Cs2Mo7O22 in #15
functional: r2SCAN meta-GGA
field gradient Vzz (Cs): 3.12 ×10²¹ V/m²
field gradient's asymmetry (Cs): 0.29
quadrupole coupling size (Cs): 0.259 MHz
highest NQR line (Cs): 0.055 MHz

Ca3In2Ga9 in #71
functional: r2SCAN meta-GGA
nearest neighbours (Ga–Ga): 2.50 Å
nearest neighbours (In–Ga): 2.80 Å
nearest neighbours (Ca–Ga): 3.19 Å

NiRhPt6 in #123
functional: r2SCAN meta-GGA
mean Bader charge (Ni): 0.53 e
mean Bader charge (Rh): 0.32 e
mean Bader charge (Pt): -0.14 e

C36H16N4O2 in #2
functional: r2SCAN+rVV10
elastic constant (C24): 4.5 GPa
elastic constant (C25): 0.9 GPa
elastic constant (C26): 2.1 GPa
elastic constant (C34): 0.8 GPa
elastic constant (C35): -3.8 GPa
elastic constant (C36): 3.3 GPa